DFT results

| crystal | space group | case | theory | remark | result |
|---|---|---|---|---|---|
| LaO₂ScSe | Cmcm, orthorhombic | +1.2% uniaxial strain along [100] | MACE-MPA-0 (machine-learned potential) | - | volume 18.4 Å³ per atom |
| AlCrFeRu | F4̄3m, cubic | - | MACE-MPA-0 (machine-learned potential) | - | bulk modulus 184 GPa |
| vacancy-ordered double perovskite Br₆Rb₂Se | - | - | TASK | - | hole mass (harmonic mean over directions) 2.206 m_e |
| HfPt₂S₁₀Ta₂ | C2/m, monoclinic | - | rev-vdW-DF2 | - | reflectance at 589 nm 35.61 %; refractive index at 589 nm 3.077; extinction coefficient at 589 nm 1.579; refractive index at 193 nm 2.242; extinction coefficient at 193 nm 1.518 |
| CsCl-type CaHg | Pm-3m | - | SevenNet-0 (machine-learned potential) | - | volume 27.6 Å³ per atom |
| Ag2FeCuAs2O8 | P-4 | - | HSE06 hybrid DFT | doubtful: it relaxed to a cell whose proportions differ from the given one's by over 8% | volume 15.0 Å³ per atom |
| GeO₃Zr | Pm3̄m, cubic | - | TM | - | median energy of the optical transitions 4.341 eV |
| Cr₂NbSSe₅ | Cm, monoclinic | +1% uniaxial strain along [010], other dimensions held | HSE06 hybrid DFT | - | calculated band gap 0.00 eV |